We ran DFT (r2SCAN) on Sc4Ga2AlBN8 (P1, triclinic) (remark: doubtful: the cell and its end members may not have kept one structure) and found that its mixing enthalpy with respect to Cm Sc2GaAlN4 and Cm Sc2GaBN4 is 61.30 meV atom⁻¹.